Simulation summary

With transition-state theory on optB88-vdW//r2SCAN+rVV10, we obtain for tetrakis(dimethylamido)hafnium adsorbed on a full inhibitor layer of pyrrole (bound by pyrrole → C4H4N* + ½ H2; 4.0 per nm²), less one molecule per cell, on Cu (111), bare (1.48 nm² cell, gas at 10 Pa) (remark: not checked against measurements; the inhibitors move aside, over an unknown barrier; with estimated vibrations) a log₁₀ of the equilibrium fractional surface coverage of the undissociated molecule at 250 °C, reactions excluded of -6.2.
Calculations on the gas-phase reaction Zr(N(CH3)2)4 + SiH3NHSiH3 → Zr(N(SiH3)2)(N(CH3)2)3 + HN(CH3)2 (second reactant: a molecular model of an imide bridge; surface modeled: silicon nitride) with ωB97M-V//ωB97X-D3(BJ) (remark: not checked against measurements) yield an activation enthalpy at 298 K relative to the separated reactants on the singlet surface of -11.8 kJ mol⁻¹.
With HSE06-D3(BJ)//r2SCAN+rVV10, we obtain for the reaction Si2H6(g) → SiH3* + SiH3* (dissociative adsorption) at the two atoms of one dimer (bare Si and bare Si) on Si(001)-2×1 with H background coverage around the reaction site and one P atom just beneath that site (2.36 nm² cell) (remark: not checked against measurements; its electronic state is in doubt) a ΔE_rxn from the separated reactants to the product of -1.91 eV.
Calculations on Mg on Zn's site next to a vacancy of Zn in InGaZnO4 in P2/m (Ga and Zn ordered in rows, charge -1, spin 1/2, about C1 symmetry, nucleus: In with 6 O at 2.09 to 2.24 Å, 4.73 Å from the atom with the most spin) with DD-PBE0 on HSE06 geometries (remark: this charge is never the stable one) yield a C_Q(¹¹⁵In) of -204 MHz and an atomic spin population (Voronoi partitioning) of 0.000 electrons.
With RPBE on rescaled r2SCAN geometries, we obtain for the V_Ni–O complex in cubic Ni3Si in Pm-3m, no. 221 (O next to 1 Si and 2 Ni) (remark: not checked against measurements) a vacancy trapping energy of interstitial oxygen neglecting zero-point energy (positive when trapping is favorable) of 1.39 eV and an E_b(O–vacancy) for interstitial O (positive = bound, incl. r²SCAN ZPE) of 1.42 eV.
With ωB97M-V//ωB97X-D3(BJ), we obtain for the gas-phase reaction between VOCl3 and CH3OH yielding the addition product V(CH3O)(OH)Cl3 (remark: not checked against measurements) an activation enthalpy at 298 K relative to the separated reactants on the singlet surface of 126.7 kJ mol⁻¹.
With r2SCAN-D4/SMD//B3LYP-D4, we obtain for the aq. reaction yielding NH3 + P(O)(OH)2(OGe(OH)3) from H3PO4 + Ge(OH)3(NH2) (undissociated molecules at 1 mol/L in pure water, no explicit solvent) (remark: checked against only a few measurements) a change in Gibbs energy on reaction at 25 °C of -18.9 kJ mol⁻¹.
Calculations on an interstitial H atom paired with a substitutional C impurity (H_i–C_Si) in Si (charge 0, spin 1/2, about C3v symmetry, nucleus: Si with 4 Si at 2.35 to 2.37 Å, 3.86 Å from the atom with the most spin, mean of 6 alike) with PBEsol on HSE06 geometries yield an atomic spin population (Voronoi partitioning) of 0.007 electrons.